* La4 Se8 Sr1 Y3 [R-3m, #166]: r2SCAN+rVV10 (remark: metallic, and in good metals electrons carry most of the heat) bulk over shear modulus 2.02, longitudinal sound speed 4.55 km/s, transverse sound speed 2.48 km/s, mean sound speed 2.77 km/s, Debye temperature 277 K, minimum lattice thermal conductivity 0.60 W/(m K)
* C4H5CoN9 [P21/c]: r2SCAN+rVV10 bulk over shear modulus 2.46, longitudinal sound speed 4.57 km/s, transverse sound speed 2.34 km/s, mean sound speed 2.63 km/s, Debye temperature 360 K, minimum lattice thermal conductivity 1.1 W/(m K)
* As4 Ca3 Rh2 [C2/m, #12]: r²SCAN (remark: metallic, and in good metals electrons carry most of the heat) bulk over shear modulus 2.98, longitudinal sound speed 4.06 km/s, transverse sound speed 1.95 km/s, mean sound speed 2.20 km/s, Debye temperature 238 K, minimum lattice thermal conductivity 0.59 W/(m K)
* As1 Ba1 Bi1 Zn1 [I4/mmm, #139]: r2SCAN+rVV10 (remark: metallic, and in good metals electrons carry most of the heat) bulk over shear modulus 1.62, longitudinal sound speed 3.44 km/s, transverse sound speed 2.00 km/s, mean sound speed 2.22 km/s, Debye temperature 217 K, minimum lattice thermal conductivity 0.45 W/(m K)
* IrPd2Zn5 [I4/mmm]: r²SCAN (remark: metallic, and in good metals electrons carry most of the heat) bulk over shear modulus 2.72, longitudinal sound speed 4.69 km/s, transverse sound speed 2.33 km/s, mean sound speed 2.62 km/s, Debye temperature 325 K, minimum lattice thermal conductivity 0.90 W/(m K)
* Bi2 Ge2 S5 [P-3m1, #164]: r2SCAN+rVV10 bulk over shear modulus 1.56, longitudinal sound speed 3.69 km/s, transverse sound speed 2.17 km/s, mean sound speed 2.41 km/s, Debye temperature 251 K, minimum lattice thermal conductivity 0.55 W/(m K)
* Cu3 In1 Sc4 [R-3m, #166]: r²SCAN (remark: metallic, and in good metals electrons carry most of the heat) bulk over shear modulus 2.34, longitudinal sound speed 5.04 km/s, transverse sound speed 2.63 km/s, mean sound speed 2.94 km/s, Debye temperature 332 K, minimum lattice thermal conductivity 0.82 W/(m K)
* B2 Ba1 Be2 O6 [Fddd, #70]: r²SCAN bulk over shear modulus 2.38, longitudinal sound speed 6.25 km/s, transverse sound speed 3.25 km/s, mean sound speed 3.63 km/s, Debye temperature 488 K, minimum lattice thermal conductivity 1.4 W/(m K)
* Pd3 Sc2 Sr1 [P4/mmm, #123]: r²SCAN (remark: metallic, and in good metals electrons carry most of the heat) bulk over shear modulus 2.78, longitudinal sound speed 4.21 km/s, transverse sound speed 2.08 km/s, mean sound speed 2.33 km/s, Debye temperature 255 K, minimum lattice thermal conductivity 0.63 W/(m K)
* LaAsO3 [P21/c]: r²SCAN bulk over shear modulus 2.01, longitudinal sound speed 4.86 km/s, transverse sound speed 2.66 km/s, mean sound speed 2.96 km/s, Debye temperature 357 K, minimum lattice thermal conductivity 0.92 W/(m K)
* Cu1 In1 Se4 Sn1 [Imma, #74]: r2SCAN+rVV10 bulk over shear modulus 2.59, longitudinal sound speed 4.12 km/s, transverse sound speed 2.08 km/s, mean sound speed 2.33 km/s, Debye temperature 241 K, minimum lattice thermal conductivity 0.56 W/(m K)
* Cs2Ca3(SO4)4 [P21/c]: r²SCAN bulk over shear modulus 1.55, longitudinal sound speed 4.39 km/s, transverse sound speed 2.58 km/s, mean sound speed 2.86 km/s, Debye temperature 337 K, minimum lattice thermal conductivity 0.83 W/(m K)
* Mg1 O7 V3 [Pnma, #62]: r2SCAN+U bulk over shear modulus 1.97, longitudinal sound speed 6.05 km/s, transverse sound speed 3.33 km/s, mean sound speed 3.71 km/s, Debye temperature 483 K, minimum lattice thermal conductivity 1.4 W/(m K)
* Ru2 Si2 U1 [I4/mmm, #139]: r²SCAN (remark: metallic, and in good metals electrons carry most of the heat) bulk over shear modulus 1.82, longitudinal sound speed 5.41 km/s, transverse sound speed 3.05 km/s, mean sound speed 3.39 km/s, Debye temperature 396 K, minimum lattice thermal conductivity 0.99 W/(m K)
* Zn11 Zr3 [Immm, #71]: r²SCAN (remark: metallic, and in good metals electrons carry most of the heat) bulk over shear modulus 2.11, longitudinal sound speed 4.97 km/s, transverse sound speed 2.68 km/s, mean sound speed 2.99 km/s, Debye temperature 355 K, minimum lattice thermal conductivity 0.91 W/(m K)
* Hf1 Ru2 Y1 [P4/mmm, #123]: r²SCAN (remark: metallic, and in good metals electrons carry most of the heat) bulk over shear modulus 2.10, longitudinal sound speed 4.90 km/s, transverse sound speed 2.65 km/s, mean sound speed 2.95 km/s, Debye temperature 335 K, minimum lattice thermal conductivity 0.82 W/(m K)
* AgPb2Br5 [C2/c]: r2SCAN+rVV10 bulk over shear modulus 3.22, longitudinal sound speed 2.76 km/s, transverse sound speed 1.29 km/s, mean sound speed 1.46 km/s, Debye temperature 141 K, minimum lattice thermal conductivity 0.32 W/(m K)
* Ni1 Pt1 Sn2 [P-3m1, #164]: r²SCAN (remark: metallic, and in good metals electrons carry most of the heat) bulk over shear modulus 2.53, longitudinal sound speed 4.32 km/s, transverse sound speed 2.20 km/s, mean sound speed 2.46 km/s, Debye temperature 277 K, minimum lattice thermal conductivity 0.69 W/(m K)
* I1 Np1 O5 [Pna2₁, #33]: r²SCAN bulk over shear modulus 1.40, longitudinal sound speed 3.18 km/s, transverse sound speed 1.92 km/s, mean sound speed 2.12 km/s, Debye temperature 247 K, minimum lattice thermal conductivity 0.60 W/(m K)
* Al4 Ca1 La1 [F-43m, #216]: r²SCAN (remark: metallic, and in good metals electrons carry most of the heat) bulk over shear modulus 1.56, longitudinal sound speed 5.74 km/s, transverse sound speed 3.38 km/s, mean sound speed 3.74 km/s, Debye temperature 398 K, minimum lattice thermal conductivity 0.89 W/(m K)
* Mg5 P8 [C2/m, #12]: r²SCAN bulk over shear modulus 1.38, longitudinal sound speed 7.15 km/s, transverse sound speed 4.34 km/s, mean sound speed 4.80 km/s, Debye temperature 542 K, minimum lattice thermal conductivity 1.3 W/(m K)
* H7 Mg3 Re1 [P6₃/mmc, #194]: r²SCAN bulk over shear modulus 1.36, longitudinal sound speed 5.68 km/s, transverse sound speed 3.46 km/s, mean sound speed 3.82 km/s, Debye temperature 534 K, minimum lattice thermal conductivity 1.5 W/(m K)
* In2 La1 Pd4 Y1 [P-6m2, #187]: r²SCAN (remark: metallic, and in good metals electrons carry most of the heat) bulk over shear modulus 2.98, longitudinal sound speed 4.05 km/s, transverse sound speed 1.95 km/s, mean sound speed 2.19 km/s, Debye temperature 236 K, minimum lattice thermal conductivity 0.58 W/(m K)
* Pd5Au2Sn [I4/mmm]: r²SCAN (remark: metallic, and in good metals electrons carry most of the heat) bulk over shear modulus 3.47, longitudinal sound speed 4.15 km/s, transverse sound speed 1.89 km/s, mean sound speed 2.13 km/s, Debye temperature 252 K, minimum lattice thermal conductivity 0.69 W/(m K)
* Ba3 O9 Y4 [R32, #155]: r²SCAN bulk over shear modulus 2.18, longitudinal sound speed 5.65 km/s, transverse sound speed 3.02 km/s, mean sound speed 3.37 km/s, Debye temperature 390 K, minimum lattice thermal conductivity 0.98 W/(m K)
* Fe4 Mo1 Zr1 [F-43m, #216]: r²SCAN (remark: metallic, and in good metals electrons carry most of the heat) bulk over shear modulus 1.75, longitudinal sound speed 5.90 km/s, transverse sound speed 3.36 km/s, mean sound speed 3.73 km/s, Debye temperature 461 K, minimum lattice thermal conductivity 1.2 W/(m K)
* Ce1 H1 O5 S1 [P2₁/c, #14]: r2SCAN+U bulk over shear modulus 2.50, longitudinal sound speed 5.33 km/s, transverse sound speed 2.72 km/s, mean sound speed 3.05 km/s, Debye temperature 398 K, minimum lattice thermal conductivity 1.2 W/(m K)
* Mn1 O8 Sn1 Sr4 [P4/mmm, #123]: r2SCAN+U bulk over shear modulus 1.69, longitudinal sound speed 6.49 km/s, transverse sound speed 3.73 km/s, mean sound speed 4.15 km/s, Debye temperature 514 K, minimum lattice thermal conductivity 1.3 W/(m K)
* (N2H6)(BF4)2 [P-1]: r2SCAN+rVV10 bulk over shear modulus 2.38, longitudinal sound speed 4.82 km/s, transverse sound speed 2.50 km/s, mean sound speed 2.80 km/s, Debye temperature 409 K, minimum lattice thermal conductivity 1.3 W/(m K)
* Al8 Ir1 Pd2 [C2/m, #12]: r²SCAN (remark: metallic, and in good metals electrons carry most of the heat) bulk over shear modulus 2.36, longitudinal sound speed 5.84 km/s, transverse sound speed 3.04 km/s, mean sound speed 3.40 km/s, Debye temperature 403 K, minimum lattice thermal conductivity 1.1 W/(m K)
* O6 Rh1 Sc3 [R-3, #148]: r²SCAN bulk over shear modulus 2.68, longitudinal sound speed 7.80 km/s, transverse sound speed 3.90 km/s, mean sound speed 4.37 km/s, Debye temperature 575 K, minimum lattice thermal conductivity 1.7 W/(m K)
* CaYCu4 [Immm]: r²SCAN (remark: metallic, and in good metals electrons carry most of the heat) bulk over shear modulus 3.55, longitudinal sound speed 4.20 km/s, transverse sound speed 1.90 km/s, mean sound speed 2.14 km/s, Debye temperature 240 K, minimum lattice thermal conductivity 0.63 W/(m K)